Computed values

Li2MgI4 [Imma]; PET-MAD-S 1.6 (machine-learned potential); K_0 22 GPa
SrPtGa6 [P4/mmm, #123]; DFT (r2SCAN); K_0 78 GPa
CsTiI3 [P63/mmc, #194]; MACE-MPA-0 (machine-learned potential); K_0 15 GPa
BaBiPO6 [P312, #149]; DFT-LDA; K_0 107 GPa
Fe2GaC [P63/mmc]; DFT (r2SCAN) (remark: not the ground state); K_0 184 GPa
ordered ScP0.8Sb0.2 [R-3m, #166]; SevenNet-l3i5 (machine-learned potential); K_0 90 GPa
Sc3CoIn2 [P4/mmm, #123]; MACE-MPA-0 (machine-learned potential); K_0 75 GPa
Sc2MnC2 [C2/m, #12]; PET-OMat-S (machine-learned potential); K_0 133 GPa
Bi2ScS4I [C2/m, #12]; PET-MAD-S 1.6 (machine-learned potential); K_0 33 GPa
Ca2CrO3Cl [P4/nmm, #129]; PET-OMat-S+D3(BJ) (machine-learned potential); K_0 86 GPa
CrRu3Co2 [Amm2]; SevenNet-l3i5 (machine-learned potential); K_0 242 GPa
RbZnInCl6 [P312, #149], lattice fixed to that of CsZnInCl6; optPBE-vdW; K_0 14 GPa
MgBeZn3Se5 [Imm2, #44]; PET-MAD-S 1.6 (machine-learned potential); K_0 60 GPa
Ta4Mo [R-3m, #166]; DFT (r2SCAN); K_0 216 GPa
Co3PdNi4 [Cm, #8]; PET-OMat-S (machine-learned potential); K_0 171 GPa
VMnCo6 [P-6m2, #187]; DFT (r2SCAN); K_0 288 GPa
Fe7Si [I4/mmm, #139]; PET-OMat-S (machine-learned potential); K_0 156 GPa
WMo3CrC5 [Amm2, #38]; PET-OMat-S (machine-learned potential); K_0 348 GPa
PdSiSe [Pca21, #29]; DFT (PBEsol); K_0 126 GPa
PdAu5Ni4 [Cmmm, #65]; DFT (PBEsol); K_0 191 GPa
RuPt4Ni3 [I4/mmm]; MACE-MPA-0 (machine-learned potential); K_0 241 GPa
Hg2Cd5S4Se3 [R3m, #160]; Stillinger-Weber (force field); K_0 59 GPa
Be2Si2P3As [C2, #5]; DFT (PBEsol); K_0 94 GPa
BeZrIrAl [F-43m]; WC; K_0 174 GPa
Pt3Cu7 [Cm, #8]; EAM (force field); K_0 144 GPa
hexagonal Mg3BN3; DFT (PBEsol); K_0 106 GPa
Fe3Zn [R-3m, #166]; PET-OMat-S (machine-learned potential); K_0 141 GPa
Lu3GaO [Pm-3m, #221]; DFT (PBEsol); K_0 101 GPa
V4Mo3Cu [P4/mmm, #123]; PET-OMat-S (machine-learned potential); K_0 194 GPa
YAlN2 [C2/m, #12]; PET-OMAD-S (machine-learned potential); K_0 170 GPa
ordered Ge0.5Si0.5O2 [Cmmm, #65], lattice fixed to that of SnSiO4; hybrid DFT (HSE06); K_0 124 GPa
Li2CaNb2O7 [I4/mmm, #139]; SevenNet-0 (machine-learned potential); K_0 99 GPa